Relaxed structures from a DFT study of an Al vacancy near the interface of pseudomorphic Al0.5Ga0.5N on GaN(0001)

They can include metastable forms and reference structures, such as a clean host or a free molecule. Learned potentials proposed many of the starting structures, and made any amorphous part.

A periodic cell (Al39Ga120N160, charge -3), relaxed in HSE06:
319
Lattice="12.7344 0 0 0 11.0283 0 0 0 25.6158" pbc="T T T"
N 6.361 7.349 0.589
N -0.001 1.84 0.735
N 3.174 1.836 0.692
N 6.367 1.834 0.731
N 9.55 1.835 0.69
N 1.585 4.594 0.689
N 4.773 4.581 0.743
N 7.957 4.578 0.693
N 11.144 4.596 0.733
N 3.171 7.358 0.745
N 9.56 7.357 0.737
N 12.729 7.351 0.692
N 1.587 10.112 0.736
N 4.758 10.115 0.694
N 7.969 10.115 0.736
N 11.142 10.109 0.69
Ga 1.593 0.921 1.343
Ga 4.769 0.915 1.326
Ga 7.961 0.918 1.339
Ga 11.136 0.915 1.328
Ga 0.002 3.68 1.341
Ga 3.175 3.673 1.33
Ga 6.371 3.674 1.339
Ga 9.544 3.673 1.327
Ga 1.584 6.43 1.331
Ga 4.802 6.448 1.284
Ga 7.927 6.443 1.265
Ga 11.142 6.436 1.342
Ga 3.185 9.194 1.342
Ga 6.36 9.159 1.265
Ga 9.553 9.192 1.338
Ga 12.727 9.186 1.328
N 1.591 0.919 3.308
N 4.771 0.919 3.298
N 7.959 0.921 3.305
N 11.139 0.917 3.299
N 0 3.676 3.306
N 3.176 3.673 3.3
N 6.367 3.674 3.305
N 9.55 3.673 3.298
N 1.585 6.43 3.301
N 4.777 6.435 3.279
N 7.952 6.433 3.268
N 11.144 6.432 3.307
N 3.181 9.192 3.308
N 6.363 9.185 3.268
N 9.553 9.192 3.305
N 12.73 9.188 3.299
Ga 3.184 1.838 3.928
Ga 6.365 1.838 3.923
Ga 9.549 1.838 3.927
Ga 12.731 1.837 3.926
Ga 1.59 4.595 3.93
Ga 4.774 4.601 3.909
Ga 7.957 4.603 3.912
Ga 11.139 4.594 3.925
Ga 3.188 7.348 3.91
Ga 9.54 7.348 3.909
Ga 6.367 7.352 3.903
Ga 12.732 7.352 3.929
Ga 1.589 10.107 3.926
Ga 4.781 10.105 3.913
Ga 7.949 10.103 3.908
Ga 11.14 10.108 3.928
N 3.182 1.838 5.89
N 6.366 1.837 5.887
N 9.55 1.838 5.889
N 12.732 1.838 5.889
N 1.59 4.594 5.891
N 4.773 4.596 5.879
N 7.959 4.596 5.88
N 11.141 4.594 5.888
N 3.183 7.351 5.88
N 6.366 7.352 5.875
N 9.548 7.351 5.879
N 12.733 7.352 5.891
N 1.59 10.109 5.889
N 4.776 10.108 5.881
N 7.956 10.108 5.878
N 11.142 10.11 5.891
Ga 1.59 0.919 6.522
Ga 4.775 0.917 6.517
Ga 7.957 0.916 6.516
Ga 11.141 0.919 6.522
Ga 3.185 3.677 6.518
Ga 6.365 3.678 6.513
Ga 9.547 3.677 6.518
Ga 12.732 3.676 6.523
Ga 1.593 6.434 6.518
Ga 4.776 6.433 6.512
Ga 7.956 6.434 6.512
Ga 11.138 6.433 6.518
Ga 3.184 9.188 6.514
Ga 6.366 9.188 6.512
Ga 9.546 9.188 6.514
Ga 12.733 9.19 6.522
N 1.59 0.92 8.48
N 4.774 0.918 8.473
N 7.958 0.918 8.475
N 11.142 0.92 8.477
N 3.183 3.676 8.474
N 6.366 3.676 8.473
N 9.55 3.676 8.474
N 12.733 3.676 8.48
N 1.591 6.433 8.475
N 4.775 6.433 8.472
N 7.958 6.434 8.469
N 11.141 6.433 8.476
N -0.001 9.19 8.476
N 3.183 9.19 8.474
N 6.367 9.19 8.469
N 9.549 9.19 8.474
Ga 3.185 1.839 9.116
Ga 6.365 1.837 9.114
Ga 9.55 1.839 9.116
Ga 12.732 1.838 9.122
Ga 1.593 4.596 9.116
Ga 4.774 4.596 9.116
Ga 7.959 4.597 9.113
Ga 11.14 4.595 9.119
Ga 0 7.352 9.116
Ga 3.183 7.351 9.116
Ga 6.368 7.353 9.112
Ga 9.547 7.351 9.116
Ga 1.591 10.108 9.118
Ga 4.777 10.109 9.113
Ga 7.956 10.108 9.116
Ga 11.142 10.109 9.115
N 3.186 1.84 11.064
N 6.365 1.836 11.065
N 9.553 1.84 11.065
N 12.732 1.838 11.075
N 1.593 4.596 11.065
N 4.773 4.594 11.067
N 7.962 4.597 11.061
N 11.14 4.594 11.071
N 0.002 7.354 11.064
N 3.182 7.351 11.067
N 6.37 7.354 11.058
N 9.548 7.351 11.067
N 1.588 10.109 11.069
N 4.779 10.111 11.06
N 7.956 10.108 11.066
N 11.145 10.112 11.064
Ga 1.595 0.921 11.714
Ga 4.774 0.918 11.723
Ga 7.959 0.919 11.712
Ga 11.139 0.918 11.725
Ga 0.002 3.68 11.716
Ga 3.182 3.676 11.724
Ga 6.37 3.676 11.709
Ga 9.547 3.676 11.724
Ga 1.59 6.432 11.723
Ga 4.78 6.435 11.713
Ga 7.955 6.433 11.725
Ga 11.143 6.435 11.713
Ga 3.187 9.192 11.708
Ga 6.365 9.187 11.725
Ga 9.551 9.191 11.71
Ga 12.732 9.189 11.723
N 6.4 3.69 13.644
N 4.809 6.452 13.649
N 3.214 9.212 13.643
N 9.585 9.21 13.646
N 1.623 0.939 13.657
N 4.746 0.904 13.675
N 7.99 0.938 13.651
N 11.114 0.903 13.68
N 0.032 3.697 13.66
N 3.152 3.659 13.675
N 9.523 3.659 13.676
N 1.562 6.416 13.674
N 7.929 6.416 13.673
N 11.175 6.451 13.652
N 6.338 9.172 13.672
N 12.706 9.174 13.678
Ga 0.004 1.842 14.296
Al 3.186 1.84 14.283
Ga 6.371 1.84 14.3
Al 9.547 1.839 14.281
Al 1.595 4.598 14.284
Ga 4.784 4.597 14.294
Al 7.955 4.596 14.282
Ga 11.143 4.601 14.3
Al 0 7.351 14.28
Ga 3.191 7.357 14.293
Al 6.368 7.353 14.3
Ga 9.55 7.356 14.3
Ga 1.6 10.11 14.295
Al 4.776 10.107 14.281
Ga 7.962 10.109 14.3
Al 11.14 10.107 14.278
N 7.923 4.561 16.149
N 4.73 10.092 16.148
N 3.149 1.822 16.164
N 6.397 1.844 16.241
N 9.523 1.82 16.161
N 0.03 1.861 16.242
N 1.563 4.583 16.168
N 4.812 4.596 16.219
N 11.171 4.616 16.243
N 6.335 7.333 16.169
N 12.706 7.336 16.161
N 3.206 7.383 16.218
N 9.589 7.381 16.224
N 1.617 10.131 16.239
N 8.004 10.127 16.224
N 11.118 10.096 16.162
Al 1.602 0.927 16.818
Ga 4.766 0.898 16.836
Al 7.967 0.91 16.828
Ga 11.13 0.915 16.822
Al 0.009 3.691 16.822
Ga 3.189 3.681 16.842
Al 6.377 3.679 16.822
Ga 9.528 3.679 16.836
Ga 1.599 6.439 16.841
Al 11.141 6.448 16.828
Al 3.198 9.194 16.818
Al 9.554 9.192 16.816
Ga 12.726 9.183 16.822
Al 4.786 6.437 16.865
Ga 7.934 6.433 16.898
Ga 6.356 9.168 16.898
N 4.607 6.332 18.646
N 1.613 0.932 18.708
N 8.025 0.975 18.708
N 0.035 3.698 18.71
N 6.406 3.683 18.706
N 8.146 6.281 18.73
N 11.219 6.464 18.706
N 3.209 9.221 18.705
N 9.599 9.218 18.701
N 6.331 9.429 18.73
N 4.708 0.944 18.781
N 11.127 0.891 18.776
N 3.121 3.631 18.783
N 9.558 3.616 18.781
N 1.53 6.426 18.784
N 12.706 9.177 18.777
Ga 0.009 1.848 19.341
Al 3.16 1.844 19.348
Ga 6.377 1.836 19.331
Al 9.562 1.827 19.347
Al 1.593 4.608 19.337
Ga 4.791 4.632 19.337
Al 7.972 4.594 19.332
Ga 11.143 4.619 19.332
Ga 3.233 7.345 19.339
Ga 9.538 7.343 19.327
Al -0.001 7.352 19.346
Ga 1.608 10.107 19.343
Al 4.785 10.121 19.334
Ga 7.946 10.108 19.328
Al 11.134 10.097 19.342
N 3.136 1.818 21.248
N 9.529 1.815 21.247
N 1.555 4.58 21.241
N 7.933 4.551 21.24
N 12.702 7.339 21.246
N 4.724 10.106 21.241
N 11.114 10.09 21.242
N 0.031 1.858 21.312
N 6.398 1.852 21.31
N 4.802 4.598 21.317
N 11.177 4.617 21.309
N 3.203 7.376 21.318
N 9.602 7.378 21.307
N 1.619 10.128 21.315
N 8.008 10.142 21.307
Ga 7.965 6.421 21.829
N 6.339 7.336 21.818
Ga 6.361 9.202 21.829
Al 1.595 0.92 21.872
Ga 4.763 0.915 21.862
Al 7.967 0.921 21.863
Ga 11.134 0.91 21.868
Al 0.005 3.685 21.864
Ga 3.176 3.673 21.863
Al 6.373 3.682 21.863
Ga 9.543 3.671 21.863
Ga 1.587 6.436 21.864
Al 4.768 6.427 21.883
Al 11.147 6.443 21.865
Al 3.197 9.19 21.869
Al 9.549 9.19 21.863
Ga 12.726 9.184 21.868
N 1.619 0.934 23.776
N 4.729 0.916 23.837
N 11.113 0.894 23.838
N 8.002 0.954 23.771
N 3.13 3.643 23.837
N 9.531 3.643 23.837
N 0.032 3.693 23.771
N 6.401 3.695 23.775
N 1.538 6.411 23.838
N 4.714 6.398 23.809
N 11.188 6.452 23.772
N 3.214 9.212 23.779
N 9.588 9.212 23.773
N 12.699 9.17 23.839
N 8.001 6.366 23.853
N 6.33 9.261 23.854
Al 6.361 7.349 24.072
Ga 0.003 1.841 24.386
Al 3.171 1.836 24.396
Ga 6.371 1.842 24.378
Al 9.551 1.834 24.395
Al 1.584 4.594 24.393
Ga 4.765 4.581 24.395
Al 7.967 4.586 24.397
Ga 11.145 4.601 24.38
Ga 3.169 7.35 24.397
Ga 9.559 7.348 24.383
Al 12.727 7.348 24.397
Ga 1.596 10.108 24.386
Al 4.771 10.122 24.398
Ga 7.96 10.122 24.382
Al 11.135 10.102 24.396

A periodic cell (Al79Ga240N320, charge +4, net moment 1 μB), relaxed in HSE06:
639
Lattice="12.7344 11.0283 0 -12.7344 11.0283 0 0 0 25.6158" pbc="T T T"
N 6.372 7.352 0.65
N 0.008 1.841 0.727
N -4.772 4.593 0.679
N -1.582 4.596 0.725
N 1.598 4.595 0.682
N 4.786 4.606 0.708
N 0.011 7.349 0.68
N 3.204 7.348 0.705
N -6.364 7.35 0.679
N -3.173 7.351 0.723
N -11.135 10.112 0.727
N -7.956 10.109 0.681
N -4.768 10.109 0.725
N -1.585 10.105 0.681
N 1.603 10.106 0.726
N 4.782 10.106 0.684
N 7.965 10.11 0.735
N 11.146 10.109 0.687
N -9.546 12.868 0.685
N -6.36 12.867 0.73
N -3.18 12.863 0.687
N 0.008 12.864 0.727
N 3.188 12.862 0.682
N 6.374 12.865 0.727
N 9.553 12.865 0.682
N -4.771 15.626 0.678
N -1.585 15.622 0.733
N 1.594 15.62 0.683
N 4.782 15.623 0.724
N -3.18 18.38 0.726
N 0.002 18.38 0.686
N 3.19 18.381 0.726
Ga -3.184 3.676 1.342
Ga 3.186 3.674 1.343
Ga -4.775 6.431 1.339
Ga 1.597 6.43 1.342
Ga -6.368 9.185 1.341
Ga -0.001 9.185 1.345
Ga 6.368 9.184 1.349
Ga -7.959 11.94 1.348
Ga -1.59 11.941 1.345
Ga 4.775 11.949 1.35
Ga 11.144 11.947 1.346
Ga -3.181 14.698 1.348
Ga 3.184 14.703 1.343
Ga -4.775 17.458 1.346
Ga 1.594 17.457 1.344
Ga 0.003 20.216 1.347
Ga 0.01 3.679 1.359
Ga -1.581 6.436 1.355
Ga 4.792 6.437 1.357
Ga -9.54 9.192 1.355
Ga -3.174 9.191 1.354
Ga 3.193 9.188 1.358
Ga 9.568 9.192 1.365
Ga -11.132 11.95 1.359
Ga -4.764 11.945 1.36
Ga 1.602 11.949 1.359
Ga 7.97 11.958 1.365
Ga -6.356 14.706 1.355
Ga 0.013 14.704 1.359
Ga 6.377 14.712 1.355
Ga -1.578 17.462 1.361
Ga 4.786 17.465 1.353
N -3.182 3.675 3.296
N 0.008 3.679 3.307
N 3.189 3.679 3.296
N -4.774 6.432 3.294
N -1.584 6.435 3.304
N 1.599 6.434 3.295
N 4.784 6.436 3.302
N -9.547 9.192 3.305
N -6.367 9.189 3.296
N -3.179 9.191 3.303
N 0.003 9.188 3.298
N 3.191 9.187 3.304
N 6.368 9.185 3.297
N 9.554 9.19 3.309
N -7.958 11.947 3.3
N -4.772 11.949 3.308
N -1.591 11.946 3.298
N 1.597 11.946 3.306
N 4.777 11.943 3.3
N 7.963 11.947 3.309
N 11.144 11.947 3.299
N -11.137 11.95 3.307
N -6.364 14.708 3.303
N -3.186 14.704 3.3
N 0.004 14.704 3.307
N 3.184 14.702 3.296
N 6.372 14.704 3.304
N -4.778 17.462 3.296
N -1.59 17.463 3.308
N 1.592 17.46 3.298
N 4.779 17.462 3.303
N 0.001 20.218 3.3
Ga 0.003 1.838 3.938
Ga -4.772 4.597 3.937
Ga -1.59 4.595 3.935
Ga 1.598 4.596 3.941
Ga 4.778 4.595 3.942
Ga -6.364 7.352 3.936
Ga -3.182 7.351 3.933
Ga 0.005 7.352 3.94
Ga 3.188 7.351 3.943
Ga 6.371 7.352 3.95
Ga -11.14 10.109 3.937
Ga -7.956 10.108 3.939
Ga -4.775 10.107 3.936
Ga -1.589 10.109 3.939
Ga 1.594 10.108 3.938
Ga 4.779 10.109 3.944
Ga 7.961 10.109 3.942
Ga 11.148 10.111 3.942
Ga -9.547 12.868 3.941
Ga -6.366 12.866 3.938
Ga -3.18 12.866 3.941
Ga 0.001 12.865 3.938
Ga 3.186 12.868 3.941
Ga 6.369 12.868 3.939
Ga 9.556 12.869 3.941
Ga -4.773 15.624 3.944
Ga -1.59 15.622 3.938
Ga 1.595 15.624 3.94
Ga 4.777 15.624 3.935
Ga -3.182 18.379 3.942
Ga 0.004 18.381 3.941
Ga 3.185 18.38 3.935
N -0.001 1.838 5.893
N -4.775 4.596 5.891
N -1.592 4.595 5.891
N 1.595 4.597 5.899
N 4.776 4.598 5.9
N -6.367 7.353 5.891
N -3.184 7.352 5.89
N 0.003 7.351 5.896
N 3.187 7.351 5.9
N 6.366 7.352 5.904
N -11.144 10.11 5.893
N -7.959 10.11 5.894
N -4.776 10.11 5.892
N -1.591 10.11 5.893
N 1.594 10.108 5.895
N 4.776 10.107 5.9
N 7.956 10.107 5.897
N 11.142 10.109 5.896
N -9.55 12.87 5.898
N -6.368 12.87 5.896
N -3.184 12.868 5.896
N -0.001 12.866 5.893
N 3.184 12.867 5.894
N 6.366 12.866 5.893
N 9.551 12.866 5.895
N -4.778 15.626 5.901
N -1.594 15.624 5.894
N 1.591 15.624 5.894
N 4.774 15.624 5.89
N -3.187 18.379 5.898
N -0.002 18.381 5.896
N 3.182 18.381 5.891
Ga -3.185 3.677 6.524
Ga -0.002 3.676 6.524
Ga 3.185 3.677 6.532
Ga -4.776 6.434 6.522
Ga -1.594 6.433 6.522
Ga 1.592 6.434 6.531
Ga 4.775 6.433 6.538
Ga -9.552 9.189 6.525
Ga -6.368 9.19 6.524
Ga -3.185 9.19 6.523
Ga -0.001 9.191 6.524
Ga 3.183 9.189 6.532
Ga 6.368 9.19 6.535
Ga 9.551 9.191 6.528
Ga -11.144 11.946 6.525
Ga -7.959 11.946 6.525
Ga -4.776 11.947 6.525
Ga -1.592 11.948 6.526
Ga 1.591 11.949 6.525
Ga 7.958 11.949 6.526
Ga 11.142 11.948 6.527
Ga 4.775 11.95 6.525
Ga -6.369 14.704 6.534
Ga -3.183 14.705 6.528
Ga -0.001 14.705 6.526
Ga 3.183 14.707 6.525
Ga 6.366 14.707 6.524
Ga -4.776 17.462 6.537
Ga -1.592 17.461 6.528
Ga 1.591 17.462 6.526
Ga 4.774 17.462 6.523
Ga 0 20.219 6.527
N -3.187 3.677 8.481
N -0.004 3.676 8.485
N 3.185 3.678 8.498
N -4.779 6.434 8.48
N -1.596 6.434 8.483
N 1.592 6.436 8.496
N 4.772 6.434 8.509
N -9.555 9.19 8.485
N -6.371 9.191 8.481
N -3.188 9.191 8.483
N -0.005 9.192 8.482
N 3.18 9.187 8.499
N 6.365 9.187 8.5
N 9.548 9.191 8.489
N -11.147 11.947 8.486
N -7.962 11.947 8.484
N -4.779 11.948 8.487
N -1.596 11.949 8.484
N 1.587 11.95 8.485
N 4.772 11.95 8.484
N 7.955 11.948 8.487
N 11.139 11.947 8.485
N -6.374 14.707 8.501
N -3.187 14.706 8.487
N -0.005 14.707 8.487
N 3.179 14.707 8.482
N 6.363 14.706 8.483
N -4.783 17.465 8.501
N -1.597 17.462 8.489
N 1.587 17.463 8.484
N 4.771 17.463 8.483
N -0.004 20.218 8.486
Ga -0.005 1.836 9.113
Ga -4.779 4.598 9.108
Ga -1.599 4.595 9.111
Ga 1.585 4.593 9.108
Ga 4.771 4.596 9.131
Ga -6.371 7.353 9.109
Ga -3.191 7.352 9.11
Ga -0.009 7.356 9.106
Ga 3.18 7.352 9.128
Ga 6.363 7.353 9.131
Ga -11.147 10.106 9.114
Ga -7.962 10.106 9.11
Ga -4.781 10.107 9.111
Ga -1.598 10.112 9.109
Ga 1.581 10.114 9.109
Ga 4.773 10.117 9.11
Ga 7.96 10.113 9.115
Ga 11.142 10.111 9.114
Ga -9.554 12.861 9.109
Ga -6.372 12.86 9.114
Ga -3.186 12.868 9.113
Ga -0.006 12.869 9.113
Ga 3.18 12.872 9.109
Ga 6.363 12.871 9.111
Ga 9.549 12.869 9.11
Ga -4.774 15.623 9.115
Ga -1.596 15.625 9.118
Ga 1.589 15.627 9.112
Ga 4.77 15.626 9.112
Ga -3.184 18.383 9.117
Ga -0.002 18.381 9.114
Ga 3.178 18.38 9.114
N -0.009 1.834 11.078
N -4.779 4.599 11.069
N -1.601 4.595 11.075
N 1.583 4.593 11.073
N 4.768 4.601 11.126
N 3.18 7.349 11.121
N -6.373 7.354 11.069
N -3.195 7.352 11.073
N -0.01 7.358 11.069
N 6.356 7.352 11.123
N -11.153 10.104 11.078
N -7.964 10.108 11.072
N -4.785 10.107 11.075
N -1.598 10.113 11.071
N 1.577 10.115 11.075
N 4.771 10.12 11.074
N 7.956 10.112 11.082
N 11.138 10.11 11.077
N -9.555 12.861 11.073
N -6.376 12.861 11.081
N -3.189 12.87 11.076
N -0.012 12.87 11.077
N 3.177 12.874 11.07
N 6.36 12.87 11.075
N 9.549 12.87 11.071
N -4.776 15.624 11.081
N -1.603 15.626 11.086
N 1.585 15.628 11.072
N 4.766 15.625 11.075
N -3.191 18.382 11.084
N -0.007 18.382 11.077
N 3.173 18.379 11.077
Ga -3.195 3.678 11.704
Ga -0.015 3.671 11.693
Ga 3.159 3.66 11.694
Ga -4.787 6.433 11.704
Ga -1.605 6.434 11.691
Ga 1.561 6.426 11.691
Ga 4.769 6.435 11.724
Ga -9.556 9.188 11.696
Ga -6.376 9.186 11.705
Ga -3.19 9.191 11.693
Ga -0.015 9.194 11.702
Ga 3.173 9.215 11.679
Ga 6.362 9.213 11.698
Ga 9.551 9.192 11.702
Ga -11.152 11.94 11.695
Ga -7.968 11.938 11.705
Ga -4.776 11.942 11.695
Ga -1.6 11.948 11.706
Ga 11.132 11.945 11.707
Ga 1.584 11.96 11.691
Ga 4.766 11.963 11.702
Ga 7.957 11.959 11.692
Ga -6.355 14.692 11.691
Ga -3.186 14.701 11.715
Ga -0.004 14.71 11.697
Ga 3.174 14.711 11.706
Ga 6.362 14.713 11.694
Ga -4.767 17.455 11.706
Ga -1.594 17.465 11.705
Ga 1.583 17.463 11.71
Ga 4.77 17.465 11.695
Ga -0.009 20.216 11.711
N 3.196 9.238 13.645
N 3.128 3.639 13.676
N -3.222 3.663 13.677
N 0.018 3.689 13.655
N -4.817 6.418 13.676
N -1.578 6.45 13.652
N 1.526 6.409 13.672
N -9.529 9.207 13.656
N -6.405 9.172 13.678
N -3.16 9.207 13.653
N -0.04 9.177 13.679
N 6.335 9.203 13.678
N 9.574 9.202 13.671
N -7.996 11.926 13.682
N -1.629 11.933 13.681
N 4.736 11.946 13.676
N 11.102 11.927 13.683
N -11.127 11.956 13.657
N -4.746 11.958 13.658
N 1.611 11.98 13.654
N 7.984 11.979 13.654
N -6.323 14.705 13.663
N -3.224 14.69 13.697
N 0.019 14.73 13.659
N 3.143 14.697 13.678
N 6.389 14.729 13.654
N -4.798 17.441 13.688
N 1.549 17.449 13.684
N -1.576 17.483 13.674
N 4.796 17.482 13.654
N -0.042 20.199 13.686
N 4.793 6.452 13.855
Ga 4.768 4.487 14.206
Al 1.567 4.585 14.245
Al -0.038 7.358 14.246
Ga 3.078 7.412 14.197
Al 6.434 7.407 14.204
Al -1.608 10.113 14.249
Al 4.761 10.137 14.236
Al -9.569 12.837 14.25
Al 3.171 12.883 14.248
Ga -0.01 1.833 14.263
Al -4.785 4.6 14.251
Ga -1.604 4.597 14.261
Al -6.379 7.351 14.252
Ga -3.199 7.353 14.262
Ga -11.15 10.1 14.266
Al -7.968 10.098 14.252
Ga -4.78 10.1 14.264
Ga 1.565 10.139 14.258
Ga 7.973 10.14 14.258
Al 11.137 10.109 14.26
Ga -6.363 12.837 14.265
Al -3.19 12.863 14.254
Ga -0.011 12.879 14.264
Ga 6.363 12.883 14.261
Al 9.546 12.876 14.251
Al -4.774 15.624 14.268
Ga -1.594 15.627 14.273
Al 1.582 15.63 14.255
Ga 4.769 15.632 14.265
Ga -3.181 18.383 14.29
Al -0.009 18.381 14.263
Ga 3.177 18.381 14.267
Al 4.756 6.438 16.075
N 6.344 7.373 16.145
N 4.723 10.108 16.138
N 0.021 1.853 16.229
N -4.813 4.58 16.153
N -1.566 4.613 16.226
N 1.554 4.577 16.154
N 4.796 4.593 16.227
N -6.409 7.334 16.153
N -0.045 7.337 16.151
N -3.164 7.369 16.225
N 3.178 7.386 16.216
N -11.125 10.119 16.231
N -8 10.085 16.155
N -4.753 10.121 16.228
N -1.633 10.093 16.153
N 1.607 10.136 16.228
N 7.988 10.141 16.225
N 11.097 10.086 16.165
N -9.592 12.841 16.155
N -6.344 12.877 16.233
N -3.225 12.851 16.158
N 0.016 12.891 16.229
N 3.139 12.861 16.151
N 6.388 12.89 16.23
N 9.517 12.856 16.153
N -4.826 15.625 16.194
N -1.577 15.645 16.241
N 1.546 15.61 16.155
N 4.796 15.645 16.229
N -0.058 18.36 16.167
N 3.199 18.396 16.23
N -3.205 18.385 16.289
Ga 6.347 9.225 16.732
Ga -3.201 3.68 16.788
Al -0.012 3.672 16.784
Ga 3.153 3.655 16.762
Ga -4.796 6.431 16.79
Al -1.607 6.434 16.779
Ga 1.555 6.423 16.757
Al -9.556 9.187 16.789
Ga -6.382 9.179 16.791
Al -3.187 9.189 16.785
Ga -0.024 9.192 16.779
Al 3.175 9.217 16.753
Al 9.545 9.2 16.794
Al -11.155 11.937 16.782
Ga -7.976 11.925 16.784
Al -4.77 11.936 16.782
Ga -1.604 11.943 16.788
Ga 11.124 11.944 16.79
Al 1.585 11.969 16.776
Ga 4.753 11.973 16.778
Al 7.962 11.973 16.78
Al -6.366 14.689 16.773
Ga -3.188 14.693 16.789
Al -0.001 14.714 16.79
Ga 3.166 14.717 16.789
Al 6.365 14.72 16.786
Ga -4.845 17.466 16.817
Al -1.605 17.462 16.804
Ga 1.572 17.459 16.794
Al 4.771 17.468 16.788
Ga -0.018 20.21 16.796
N 3.137 3.636 18.74
N 0.037 3.697 18.684
N -1.573 6.447 18.677
N 1.542 6.409 18.737
N -9.526 9.206 18.687
N -3.147 9.202 18.683
N 3.21 9.236 18.668
N 9.575 9.211 18.704
N 6.333 9.511 18.66
N -11.129 11.95 18.68
N -4.727 11.946 18.683
N 1.618 11.99 18.679
N 8.001 12.007 18.684
N -6.321 14.681 18.684
N 0.025 14.733 18.69
N 6.397 14.737 18.686
N -1.597 17.48 18.708
N 4.802 17.486 18.686
N -3.213 3.671 18.752
N -4.814 6.418 18.753
N -6.401 9.169 18.755
N -0.031 9.169 18.751
N -7.999 11.917 18.755
N -1.617 11.923 18.752
N 11.106 11.932 18.756
N 4.722 11.974 18.75
N -3.211 14.675 18.757
N 3.142 14.707 18.753
N 1.545 17.447 18.756
N -0.045 20.195 18.761
N -4.933 17.445 18.927
Ga 0.001 1.839 19.326
Al -4.783 4.601 19.323
Ga -1.59 4.6 19.324
Al 1.569 4.577 19.332
Al -6.379 7.346 19.325
Ga -3.193 7.353 19.326
Al -0.072 7.354 19.319
Ga -11.142 10.094 19.329
Al -7.971 10.08 19.327
Ga -4.764 10.085 19.328
Al -1.608 10.103 19.324
Al 11.152 10.119 19.332
Ga 1.54 10.18 19.324
Al 4.71 10.191 19.33
Ga 8.026 10.184 19.328
Al -9.589 12.791 19.324
Ga -6.339 12.765 19.334
Al -3.175 12.835 19.327
Ga -0.005 12.887 19.328
Al 3.159 12.905 19.319
Ga 6.373 12.901 19.319
Al 9.56 12.892 19.322
Ga -1.578 15.624 19.343
Al 1.58 15.632 19.327
Ga 4.779 15.641 19.325
Al -0.006 18.378 19.331
Ga 3.185 18.381 19.327
Ga 4.789 4.195 19.427
Ga 2.857 7.56 19.41
Al -4.761 15.489 19.378
Ga -3.129 18.434 19.395
N 6.577 6.706 19.521
N 6.499 6.88 20.769
N -4.804 4.577 21.217
N 1.566 4.569 21.215
N -6.399 7.329 21.218
N -0.018 7.328 21.208
N 3.242 7.37 21.243
N -7.992 10.081 21.218
N -1.616 10.076 21.215
N 4.738 10.098 21.211
N 11.112 10.094 21.224
N -9.585 12.832 21.211
N -3.205 12.818 21.217
N 3.139 12.857 21.213
N 9.538 12.864 21.215
N -4.775 15.528 21.24
N 1.556 15.606 21.22
N -0.023 18.361 21.222
N 0.039 1.855 21.286
N -1.55 4.617 21.284
N 4.806 4.555 21.272
N -3.145 7.365 21.285
N -11.111 10.121 21.288
N -4.739 10.114 21.287
N 1.637 10.121 21.278
N 8.021 10.152 21.285
N -6.331 12.86 21.285
N 0.034 12.878 21.288
N 6.403 12.887 21.286
N -1.554 15.634 21.299
N 4.807 15.641 21.287
N -3.105 18.408 21.322
N 3.218 18.395 21.287
Al 4.743 6.363 21.782
Ga 3.13 3.621 21.896
Ga -3.186 3.691 21.866
Al -0.004 3.67 21.867
Ga -4.784 6.43 21.864
Al -1.589 6.434 21.866
Ga 1.548 6.395 21.886
Al -9.543 9.185 21.866
Ga -6.374 9.174 21.866
Al -3.173 9.184 21.866
Ga -0.011 9.182 21.868
Al 3.192 9.217 21.891
Al 9.592 9.205 21.899
Al -11.142 11.934 21.869
Ga -7.97 11.915 21.873
Al -4.755 11.923 21.873
Ga -1.588 11.921 21.87
Ga 11.145 11.948 21.87
Al 1.596 11.958 21.87
Ga 4.747 12.023 21.874
Al 7.999 12.019 21.872
Ga -3.139 14.64 21.89
Al -6.324 14.651 21.904
Al 0.021 14.701 21.872
Ga 3.172 14.72 21.867
Al 6.377 14.726 21.864
Ga -4.615 17.355 21.875
Al -1.533 17.452 21.888
Ga 1.596 17.457 21.869
Al 4.785 17.466 21.864
Ga 0.001 20.21 21.871
Ga 6.375 9.551 21.959
N 4.851 6.463 23.651
N -3.208 3.66 23.817
N 0.047 3.699 23.754
N 3.161 3.658 23.822
N -4.801 6.414 23.817
N 1.58 6.414 23.813
N -1.542 6.454 23.753
N -9.511 9.209 23.757
N -6.396 9.169 23.818
N -3.14 9.207 23.755
N -0.022 9.167 23.815
N 3.23 9.206 23.755
N 6.344 9.176 23.798
N 9.596 9.214 23.772
N -7.988 11.926 23.82
N -1.617 11.921 23.82
N 4.748 11.925 23.815
N 11.117 11.93 23.821
N -11.1 11.969 23.757
N -4.733 11.963 23.759
N 1.636 11.961 23.756
N 8.002 11.97 23.755
N -6.323 14.716 23.765
N -3.205 14.676 23.829
N 0.043 14.719 23.76
N 3.155 14.683 23.818
N 6.409 14.724 23.754
N -4.8 17.439 23.783
N 1.564 17.44 23.821
N -1.546 17.477 23.769
N 4.816 17.481 23.756
N -0.028 20.198 23.822
Ga 0.015 1.842 24.4
Al -4.773 4.597 24.403
Ga -1.579 4.601 24.398
Al 1.591 4.587 24.415
Ga 4.796 4.593 24.387
Al -6.365 7.348 24.402
Al 6.381 7.342 24.381
Ga -3.172 7.353 24.395
Al 0.001 7.351 24.409
Ga 3.209 7.353 24.384
Ga -11.127 10.11 24.399
Al -7.958 10.099 24.405
Ga -4.764 10.102 24.397
Al -1.592 10.102 24.406
Ga 1.593 10.115 24.404
Al 4.755 10.12 24.428
Ga 8.009 10.134 24.429
Al 11.16 10.114 24.415
Ga -6.354 12.847 24.409
Al -9.548 12.853 24.414
Al -3.179 12.85 24.415
Ga 0.01 12.867 24.401
Al 3.179 12.871 24.41
Ga 6.381 12.882 24.404
Al 9.562 12.875 24.409
Al -4.765 15.604 24.412
Ga -1.57 15.619 24.41
Al 1.595 15.622 24.407
Ga 4.786 15.63 24.396
Ga -3.152 18.387 24.409
Al 0.011 18.379 24.413
Ga 3.197 18.382 24.396
